First-principles data

DFT-PBEsol gives La3Hg2Sn4 (space group C2/m, No. 12) an average DOS within approximately ±0.2 eV of the Fermi level of 0.395 states/eV per atom, a GH of 28.99 GPa, an E_VRH of 74.51 GPa, a ν_VRH of 0.285, a longitudinal acoustic velocity (polycrystalline average) of 3.377 km s⁻¹ and a transverse acoustic velocity vT in polycrystalline form of 1.851 km s⁻¹.
DFT-r2SCAN gives CoPt7 (space group Fm-3m, No. 225) (remark: doubtful) a bulk modulus B of 256 GPa.
mTASK predicts that Ca3Al3Sn2VO14 (space group P321, No. 150) has a computed Eg of 2.68 eV.
DFT-PBEsol predicts that ordered GaSb2P2.5As0.5 (space group P3m1, No. 156) has a formation energy per atom of 0.12 eV/atom.